Calculated properties

HSE06 gives Co5B2P (Fmmm) a cell spin magnetic moment of 27.11 μB and a highest spin moment of any atom of 1.674 μB.
r2SCAN predicts that Au substituting for Pt in LaPtPdIn (P-6m2) (1 in 8) has a lattice parameter a of 4.655 Å, a lattice parameter c of 9.461 Å, an average bond length at the dopant site (11 nearest neighbors) of 3.070 Å and a volume change per atom of 0.515 %.